Calculated properties

BaZrGe3O9 (P-6c2, No. 188) / r2SCAN shifted to the HSE06 gap / ordinary-ray index of refraction at a wavelength of 589 nm 1.74 / index of refraction for c-polarized light (589 nm) 1.76